HSE06+D3(BJ) predicts that C₂H₄Sb₄ (No. 14) ((010) biaxial strain, ε = +2%) has a calculated band gap of 0.00 eV.

HSE06 predicts that ZrPtO4 (I41md) has a calculated direct gap E_g,dir of 2.789 eV.

PBEsol predicts that Li₂RaSiSe₄ (No. 121) has an atomic volume of 25.4 Å^3/atom.

PET-OMAD-S (machine-learned potential) gives Ca₃Cu₂Cd₂P₄ (No. 164) an E_f of -0.74 eV per atom.

PBEsol gives CdHgZnTe₃ (No. 107) (at 1 gigapascals) an atomic volume of 25.2 Å^3/atom.

rMS-RPBEl gives Ba2HfFeO6 (Fm-3m) an atomic volume of 13.1 Å^3/atom.

r2SCAN predicts that double perovskite NaLa₂TaO₆ ((100) biaxial strain, ε = +1.6%) (remark: doubtful) has a hole conductivity effective mass (directional harmonic mean) of 3.154 m_e.

AM05 gives WZn₇ (No. 225) a density of states N(E) averaged over approximately E_F ± 0.2 eV of 0.247 states/eV per atom.